Formula & Space group & Method & Result \\
\hline
V$_3$K$_3$O$_8$ & P-3m1 & r2SCAN+U & energy separation to the next valence band of the same spin 0.11 eV \\
IrTlRbCl$_6$ & P312 & r2SCAN+rVV10 & energy separation to the next valence band of the same spin 0.44 eV \\
NpRb$_2$S$_3$ & C2/m & r2SCAN+rVV10 & energy separation to the next valence band of the same spin 0.00 eV \\
RhLi$_3$O$_4$ & C2/m & r2SCAN & energy separation to the next valence band of the same spin 0.12 eV \\
Cu$_3$RaO$_4$ & Cmmm & r2SCAN & energy separation to the next valence band of the same spin 0.66 eV \\
Mg30CrTiO32 & P4/mmm & r2SCAN+U & energy separation to the next valence band of the same spin 0.00 eV; magnitude of the VBM offset between spin channels 0.05 eV \\
Ti$_{19}$O$_{30}$ & P1 & r2SCAN+U & energy separation to the next valence band of the same spin 0.04 eV \\
Fe$_6$Y$_2$Sr$_4$O$_{15}$ & Fmm2 & r2SCAN+U & energy separation to the next valence band of the same spin 0.54 eV \\
Ca2RuO4 & Pbca & r2SCAN & energy separation to the next valence band of the same spin 0.00 eV \\
CeGdCl3 & C2/m & r2SCAN+U & energy separation to the next valence band of the same spin 0.03 eV \\
AgMgPt2O6 & Cmmm & r2SCAN & energy separation to the next valence band of the same spin 0.74 eV \\
Fe$_3$Fr$_2$F$_8$ & C2/m & r2SCAN+U & energy separation to the next valence band of the same spin 0.00 eV; magnitude of the VBM offset between spin channels 1.53 eV \\
AgMgF6 & P-31c & r2SCAN & energy separation to the next valence band of the same spin 0.41 eV \\
Tl-1212 Cu$_2$YBa$_2$TlO$_7$ & - & r2SCAN & energy separation to the next valence band of the same spin 0.00 eV \\
NaNpGeO5 & C2/c & r2SCAN & energy separation to the next valence band of the same spin 0.34 eV \\
NiV$_2$O$_6$ (nickel(II) metavanadate) & Amm2 & r2SCAN+U & energy separation to the next valence band of the same spin 0.03 eV \\
CrVS3 & P21/m & r2SCAN & energy separation to the next valence band of the same spin 0.39 eV \\
AlPuNa$_2$H$_8$ & P2/m & r2SCAN & energy separation to the next valence band of the same spin 0.33 eV \\
WTaO$_4$ & Cmmm & r2SCAN+U & energy separation to the next valence band of the same spin 0.20 eV \\
Mn2O(PO4) & Pnma & r2SCAN+U & energy separation to the next valence band of the same spin 0.09 eV \\
CuY$_4$O$_7$ & C2/m & r2SCAN & energy separation to the next valence band of the same spin 0.84 eV \\
GdYCu2O2Se2 & P4mm & r2SCAN & energy separation to the next valence band of the same spin 0.00 eV \\
V$_3$LiNa$_4$O$_8$ & C2/m & r2SCAN+U & energy separation to the next valence band of the same spin 0.12 eV \\
Sr2CuRuO6 & C2/m & r2SCAN & energy separation to the next valence band of the same spin 0.05 eV \\